DFT results

| Crystal | System | Functional | Remark | Overall mean magnitude of the ¹¹⁵In NMR quadrupolar coupling C_Q [MHz] | Average magnitude of C_Q(¹¹⁵In) for the 8 In atoms bonded to 5 O [MHz] | Average magnitude of C_Q(¹¹⁵In) for the 4 In atoms bonded to 6 O [MHz] |
|---|---|---|---|---|---|---|
| amorphous oxide with a metal composition of In:Ga:Zn = 1:4:1 | 12 In atoms, defect-free, quenched sample 3 | r2SCAN | such values missed their lab check, which had only other elements; a learned potential made the glass | 207 | 245 | 132 |